With rev-vdW-DF2, we obtain for MgGeO2 (#38) a reciprocal of the direction-averaged inverse hole effective mass of 0.540 m0.
With DFT (PBE), we obtain for ZrHfGeSiO8 (#2) a reciprocal of the direction-averaged inverse hole effective mass of 1.713 m0.
With PBE+D3(BJ), we obtain for ZrCl4 (#13) (remark: doubtful) a reciprocal of the direction-averaged inverse hole effective mass of 1.855 m0.
Calculations on TiS2 (Pca21) (on the lattice of HfS2) with DFT (PBE) yield a reciprocal of the direction-averaged inverse hole effective mass of 0.484 m0.
With mBJ, we obtain for TiZrPb2O6 (#160) (+1% biaxial strain parallel to (0001)) a reciprocal of the direction-averaged inverse hole effective mass of 0.768 m0.
Calculations on VTaO5 (#31) with SCAN yield a reciprocal of the direction-averaged inverse hole effective mass of 2.199 m0.
With GLLB-SC, we obtain for W4STe7 (Pm) (remark: doubtful) a reciprocal of the direction-averaged inverse hole effective mass of 0.520 m0.
Experimentally, SiC (6H, P63mc) has a hole mass of 1 m_e (p-type, Hall measurements). Calculations on 2H-SiC (#186) (+1.6% biaxial strain parallel to (10-10)) with DFT (PBE) yield a reciprocal of the direction-averaged inverse hole effective mass of 0.649 m0.